Computed values

compound	system	functional	remark	C_Q (e²qQ/h) of ¹⁷O [MHz]
melt-quenched amorphous InGaZnO4 (quench rate 270 K/ps)	O atom (bonded to 1 In, 1 Ga and 1 Zn; 3.97 Å from the defect) at an O vacancy (charge +2; the missing O was bonded to 1 In, 1 Ga and 1 Zn; nearest metals Zn at 1.7 Å, In at 2.1 Å, Ga at 2.9 Å, Zn at 3.2 Å and Zn at 3.5 Å)	LAK on r2SCAN geometries	such values missed their lab check; a learned potential made the glass; includes a lasting rearrangement of the glass	4.75